Simulation summary

According to r2SCAN meta-GGA, MnTiF6 (manganese hexafluorotitanate) (Fm-3m, cubic) (remark: without LO-TO splitting) has a highest zone-center phonon frequency of 640 cm-1. According to SevenNet-l3i5 (machine-learned potential), Nb4InC2O (P-6m2, hexagonal) has a bulk modulus of 196 GPa. At the DFT (PBEsol) level, Na4BaP2 (R-3m, rhombohedral) shows a volume of 24.8 Å³/atom. At the r2SCAN meta-GGA level, SrPt2B2N (I4/mmm, tetragonal) (under an applied pressure of 5 GPa) shows a volume of 12.8 Å³/atom. According to HSE12, Nb3W2Mo4 (P-3m1) has a calculated band gap of 0.00 eV. At the rev-vdW-DF2 level, Na3Ag2AuF6 (C2/m, monoclinic) ((001)-plane biaxial strain: -0.8%) shows a calculated band gap of 1.92 eV. According to PET-OMat-S (machine-learned potential), L12 PtNi3 (+2% biaxial (110) strain at constant perpendicular cell length) has a lowest optical phonon at the zone centre (negative if imaginary) of 134.2 cm⁻¹. According to rVV10, Sn3O4 (tritin tetroxide) (P2_1/c, monoclinic) has a formation energy of -1.59 eV/atom. At the r2SCAN meta-GGA level, WCu5 (R32, rhombohedral) (same cell size and shape as WPt5) shows a mean distance to the nearest neighbour of 2.755 Å and a mean distance from the Cu site to its 12 nearest neighbours of 2.784 Å. At the DFT-LDA level, Bi4SeTe5 (R-3m) (+1.6% uniaxial strain along [1-100]) shows a lowest optical phonon at the zone centre (negative if imaginary) of 20.44 cm⁻¹. According to r2SCAN meta-GGA, MnAlPb (Pnma, orthorhombic) has a formation energy of 0.16 eV/atom. According to r2SCAN meta-GGA, Ti5WSb2 (P-4m2, tetragonal) has a volume of 17.2 Å³/atom. At the PET-MAD-S 1.6 (machine-learned potential) level, Sc5Nb2O12 (C2/m) (remark: without LO-TO splitting) shows a highest zone-center phonon frequency of 778 cm-1. According to DFT (PBEsol), NiAl4 (I4/mmm, tetragonal) has a density of states within about 0.2 eV of the Fermi level of 0.326 states/eV per atom. At the WC level, YCuZn (Cmcm, orthorhombic) (same cell size and shape as YPdZn) shows a density of states within about 0.2 eV of the Fermi level of 0.681 states/eV per atom. According to AM05, Ag10SiGe (Imm2) has a density of states within about 0.4 eV of the Fermi level of 0.324 states/eV per atom. At the DFT (PBEsol) level, SrAg2PbS4 (I-42m, tetragonal) (uniaxially strained by +1.5% along [100], zero transverse strain) (remark: without LO-TO splitting) shows a highest zone-center phonon frequency of 302 cm-1. According to DFT (PBEsol), Na2CdGeSe4 (I-4, tetragonal) has a volume of 28.1 Å³/atom. At the PET-OMat-S (machine-learned potential) level, Ca2FeO3 (P-3m1, trigonal) shows a lowest optical phonon at the zone centre (negative if imaginary) of 125.2 cm⁻¹. According to r2SCAN+rVV10, MgScPtZn (F-43m, cubic) has a volume of 16.8 Å³/atom. According to HSE06 hybrid DFT, TlGe2Sb (I-42d) has a density of states within about 0.2 eV of the Fermi level of 0.039 states/eV per atom. According to r2SCAN meta-GGA, Ba2CaSiO5 (P-42m) has a mean electronic relative permittivity of 3.300, a long-wavelength refractive index (mean over directions) of 1.817 and a birefringence (extraordinary less ordinary index) of -0.005. At the r2SCAN+D3(BJ) level, HfMoS3Te (P3m1) (remark: doubtful: the cells may be in different spin or electronic states, so their differences needn't come from the stated change) shows a lattice constant a of 3.367 Å. At the r2SCAN meta-GGA level, SrPtSO6 (P312, trigonal) shows a volume of 12.4 Å³/atom.